{"compound": "La3HfP5", "space_group": "P63/mcm", "method": "r²SCAN", "La 5d contribution to N(EF) in states per eV per La atom": 0.066, "La 4f contribution to N(EF) in states per eV per La atom": 0.048, "Hf 5d contribution to N(EF) in states per eV per Hf atom": 0.18, "P 3p contribution to N(EF) in states per eV per P atom": 0.30}
{"compound": "PdAu₃Zn₆", "space_group": "P2₁/m, No. 11", "method": "r²SCAN", "Pd 4d contribution to N(EF) in states per eV per Pd atom": 0.18, "Au 5d contribution to N(EF) in states per eV per Au atom": 0.062, "Zn 3d contribution to N(EF) in states per eV per Zn atom": 0.006}
{"compound": "Y₂Ta₂C₃", "space_group": "C2/m, No. 12", "method": "r²SCAN", "Y 4d contribution to N(EF) in states per eV per Y atom": 0.59, "Ta 5d contribution to N(EF) in states per eV per Ta atom": 0.61, "C 2p contribution to N(EF) in states per eV per C atom": 0.12}
{"compound": "TlV3S5", "space_group": "C2/m", "method": "r²SCAN", "Tl 6s contribution to N(EF) in states per eV per Tl atom": 0.003, "Tl 6p contribution to N(EF) in states per eV per Tl atom": 0.010, "V 3d contribution to N(EF) in states per eV per V atom": 0.34, "S 3p contribution to N(EF) in states per eV per S atom": 0.066}
{"compound": "AgZn₂", "space_group": "Cmcm, No. 63", "method": "r²SCAN", "Ag 4d contribution to N(EF) in states per eV per Ag atom": 0.034, "Zn 3d contribution to N(EF) in states per eV per Zn atom": 0.005}
{"compound": "Ca₃Cu₃Ga₈", "space_group": "C2/m, No. 12", "method": "r²SCAN", "Ca 3d contribution to N(EF) in states per eV per Ca atom": 0.28, "Cu 3d contribution to N(EF) in states per eV per Cu atom": 0.097, "Ga 4s contribution to N(EF) in states per eV per Ga atom": 0.050, "Ga 4p contribution to N(EF) in states per eV per Ga atom": 0.27}
{"compound": "Ag3Zn8", "space_group": "C2/m", "method": "r²SCAN", "Ag 4d contribution to N(EF) in states per eV per Ag atom": 0.033, "Zn 3d contribution to N(EF) in states per eV per Zn atom": 0.004}
{"compound": "BaCrS₂", "space_group": "P4/nmm, No. 129", "method": "r²SCAN", "Ba 5d contribution to N(EF) in states per eV per Ba atom": 0.011, "Cr 3d contribution to N(EF) in states per eV per Cr atom": 0.23, "S 3p contribution to N(EF) in states per eV per S atom": 0.037}